1. orthorhombic Ag₂Co₅Ir (Amm2), uniaxially strained by -1% along [001]: PBEsol DOS near E_F (about ±0.2 eV) 1.155 states/eV per atom, spin polarization around the Fermi energy -65.25 %, largest local spin magnetic moment μ_spin 1.853 μ_B, total energy per atom referenced to zero strain 0.457 meV per atom, uniaxial stress (+ tensile, − compressive) -1.286 GPa